DFT results

Task: estimate the ωB97M-V//ωB97X-D3(BJ) result for gas-phase elimination of atomic chlorine from CClI2⁺ yielding CI2⁺ (remark: not checked against measurements).
Answer: dissociation energy (T = 0 K) 3.72 eV